DFT results

PET-OMat-S (machine-learned potential) run on MgFeTe₂ (#156) finished: lowest zone-center optical phonon frequency (negative if imaginary) = 14.94 1/cm
optB86b-vdW run on P (Cmce), +2.4% biaxial strain in the (010) plane finished: lowest zone-center optical phonon frequency (negative if imaginary) = 126.3 1/cm
PBEsol run on B₃P₂N (#36) finished: lowest zone-center optical phonon frequency (negative if imaginary) = 201.2 1/cm
MACE-MPA-0 (machine-learned potential) run on cadmium chromium sulfide thiospinel finished: lowest zone-center optical phonon frequency (negative if imaginary) = 90.19 1/cm
PET-OMat-S (machine-learned potential) run on FeB-type titanium monosilicide, +2% uniaxial strain along [001] finished: lowest zone-center optical phonon frequency (negative if imaginary) = 157.7 1/cm
PET-OMat-S (machine-learned potential) run on Ge2Sb2Se2Te3 (Cm) finished: lowest zone-center optical phonon frequency (negative if imaginary) = -93.25 1/cm
PBEsol run on MgHgSe2 (P3m1) (remark: doubtful) finished: lowest zone-center optical phonon frequency (negative if imaginary) = 35.20 1/cm
LDA run on sulvanite copper niobium sulfide (#215), +1% uniaxial strain along [001] finished: lowest zone-center optical phonon frequency (negative if imaginary) = 88.98 1/cm
PBEsol run on half-Heusler HfPtGe finished: lowest zone-center optical phonon frequency (negative if imaginary) = 173.2 1/cm, Δn (n_e − n_o) = 0.000
PET-OMat-S (machine-learned potential) run on B2 SiRu, -1.6% biaxial strain in the (001) plane finished: lowest zone-center optical phonon frequency (negative if imaginary) = 249.1 1/cm
PET-OMAD-S (machine-learned potential) run on InGa₃Al₂P₆ (#8) finished: lowest zone-center optical phonon frequency (negative if imaginary) = 52.23 1/cm
PBEsol run on rock-salt indium monotelluride, -1.2% biaxial strain in the (001) plane finished: lowest zone-center optical phonon frequency (negative if imaginary) = 75.88 1/cm
r2SCAN run on Mg₃SeTe₂ (#44), +2.25% biaxial strain in the (010) plane finished: lowest zone-center optical phonon frequency (negative if imaginary) = 56.97 1/cm
PBEsol run on OsPb (#198) finished: lowest zone-center optical phonon frequency (negative if imaginary) = 38.57 1/cm
PET-OMat-S+D3(BJ) (machine-learned potential) run on Al₂AsSb (#160) finished: lowest zone-center optical phonon frequency (negative if imaginary) = 53.14 1/cm
PET-OMat-S (machine-learned potential) run on Ba₂Hf₂As₃Br₃ (#187) finished: lowest zone-center optical phonon frequency (negative if imaginary) = -31.95 1/cm